Calculated properties

As4 Ni3 Zr3 in #220
functional: DFT (r2SCAN)
Ni–As nearest-neighbor distance: 2.40 Å
Zr–Ni nearest-neighbor distance: 2.64 Å

Sr3CaN2I2 in Cm
functional: r2SCAN+rVV10
Ca–N nearest-neighbor distance: 2.49 Å
Sr–N nearest-neighbor distance: 2.61 Å
Sr–I nearest-neighbor distance: 3.32 Å

Ag3 Fe1 Sc4 in #123
functional: DFT (r2SCAN)
Sc–Fe nearest-neighbor distance: 2.80 Å
Sc–Ag nearest-neighbor distance: 2.94 Å

Ba4Te2SeS in P2/m
functional: r2SCAN+rVV10
Ba–S nearest-neighbor distance: 3.27 Å
Ba–Se nearest-neighbor distance: 3.31 Å
Ba–Te nearest-neighbor distance: 3.45 Å

Cs1 Ho1 Se3 Zn1 in #63
functional: r2SCAN+rVV10
Zn–Se nearest-neighbor distance: 2.42 Å
Ho–Se nearest-neighbor distance: 2.84 Å
Cs–Se nearest-neighbor distance: 3.60 Å

B6 Rh12 Y1 in #166
functional: DFT (r2SCAN)
Rh–B nearest-neighbor distance: 2.19 Å
Y–Rh nearest-neighbor distance: 3.26 Å

CaLaMg2Co in P4/mmm
functional: DFT (r2SCAN)
La–Co nearest-neighbor distance: 2.48 Å
Mg–Co nearest-neighbor distance: 2.62 Å
Ca–Mg nearest-neighbor distance: 3.61 Å

Mg1 Pd8 Te2 in #12
functional: DFT (r2SCAN)
Pd–Te nearest-neighbor distance: 2.60 Å
Mg–Pd nearest-neighbor distance: 2.73 Å

Rb2Eu2BiSb in P4mm
functional: r2SCAN+rVV10
Eu–Sb nearest-neighbor distance: 3.26 Å
Eu–Bi nearest-neighbor distance: 3.31 Å
Rb–Bi nearest-neighbor distance: 3.68 Å
Rb–Sb nearest-neighbor distance: 3.69 Å

C11H15LaO10 in P-1
functional: r2SCAN+rVV10
H–O nearest-neighbor distance: 0.98 Å
H–C nearest-neighbor distance: 1.08 Å
C–O nearest-neighbor distance: 1.26 Å
NN C–C separation: 1.39 Å
La–O nearest-neighbor distance: 2.48 Å

Ga2 O1 Sc6 in #225
functional: DFT (r2SCAN)
Sc–O nearest-neighbor distance: 2.20 Å
Sc–Ga nearest-neighbor distance: 3.09 Å

Br3 Cl6 Cs3 Sb2 in #164
functional: r2SCAN+rVV10
Sb–Cl nearest-neighbor distance: 2.51 Å
Sb–Br nearest-neighbor distance: 2.92 Å
Cs–Cl nearest-neighbor distance: 3.68 Å
Cs–Br nearest-neighbor distance: 3.83 Å